[PBEsol on HSE06 geometries] 2H-aluminum nitride, scandium substituting for aluminum neighboring a missing nitrogen atom (ScAl–VN), charge 0, spin 1/2, about Cs symmetry, nucleus: Sc with 4 N at 2.08 to 2.88 Å, part of the defect and with the most spin (remark: transition-metal guests' couplings missed their lab check; the orbital term is left out, and may be large): isotropic ⁴⁵Sc hyperfine coupling constant A_iso = 3.43 MHz, anisotropic hyperfine constant b of ⁴⁵Sc (A∥ = a + 2b) = 27.2 MHz
[r²SCAN on HSE06 geometries] monoclinic hafnium oxide, nitrogen substituting for oxygen neighboring scandium substituting for hafnium (NO–ScHf), charge +1, spin 1/2, on the O site with 3 Hf at a mean 2.08 Å, about C1 symmetry, nucleus: Sc with 6 O at 2.05 to 2.26 Å and 1 N at 2.13 Å, part of the defect, 2.13 Å from the atom with the most spin (remark: transition-metal guests' couplings missed their lab check): isotropic ⁴⁵Sc hyperfine coupling constant A_iso = -7.93 MHz, anisotropic hyperfine constant b of ⁴⁵Sc (A∥ = a + 2b) = 1.51 MHz
[DD-PBE0 on HSE06 geometries] monoclinic zirconia, scandium substituting for zirconium neighboring titanium substituting for zirconium (ScZr–TiZr), charge 0, spin 1/2, about C1 symmetry, nucleus: Sc with 7 O at 2.12 to 2.34 Å, part of the defect, 2.19 Å from the atom with the most spin (remark: transition-metal guests' couplings missed their lab check; a lower, rearranged state exists): isotropic ⁴⁵Sc hyperfine coupling constant A_iso = -11.8 MHz, anisotropic hyperfine constant b of ⁴⁵Sc (A∥ = a + 2b) = 0.61 MHz